Calculated properties

formula; case; method; remark; mean adsorption energy per atom relative to free atoms (positive = exothermic) [eV]
Re_6 on a bare (110)-oriented rutile TiO₂ substrate; most stable configuration found, no reaction with the surface; HSE06+D3(BJ)//r²SCAN+rVV10; "the same calculation in r2SCAN+rVV10 missed its lab check; the program warned about an electronic state; depends on the slab's thickness"; 4.72